{"formula": "Cu2 K1 Pt3", "sg": "P6/mmm", "xc": "r2SCAN", "atomic volume [Å^3/atom]": 17.3}